First-principles data

| crystal | case | method | remark | initial-state chemical shift of the Ga 1s binding energy from its mean in the defect-free film [eV] | initial-state ΔBE(Ga 1s) vs. the same atom without the defect [eV] |
|---|---|---|---|---|---|
| melt-quenched amorphous InGaZnO$_{4}$ (quench rate 3 K/ps) | Ga atom (bonded to 4 O; to 5 O without the defect; 3.41 Å from the defect) at interstitial H (charge -1; as H on metal; nearest metals Zn at 1.6 Å, In at 1.8 Å, In at 3.4 Å, In at 3.4 Å and Zn at 3.4 Å) | r²SCAN | not checked against measurements; a learned potential made the glass; usually not the lowest form at this charge; includes a lasting rearrangement of the glass; without the cell's charged background, about 0.2 eV higher per unit of positive charge; with the core hole its sign may differ | -0.34 | -0.22 |